[r²SCAN+rVV10] free-standing 2H-MoS2 monolayer with an adsorbed O atom: charge state with the lowest formation energy at midgap EF = 0.00 e